DFT results

| Formula | Symmetry | Functional | Remark | Result |
|---|---|---|---|---|
| NaAuO2 | Cmcm | GGA-PBEsol | - | harmonic average of the effective mass of holes over crystal directions 2.013 mₑ |
| monoclinic ScOF | P2_1/c | r²SCAN | doubtful | harmonic average of the effective mass of holes over crystal directions 1.663 mₑ |
| MoSi4C5 | R3m | PBEsol+DMFT | - | largest paramagnetic-state d-shell local moment at long times 0.127 μ_B; max. instantaneous d moment 1.743 μ_B; effective mass enhancement 1.121 |
| NiCu3Ti12 | I4/mmm | SCAN+rVV10 | - | DOS near E_F (about ±0.4 eV) 1.027 states/eV per atom |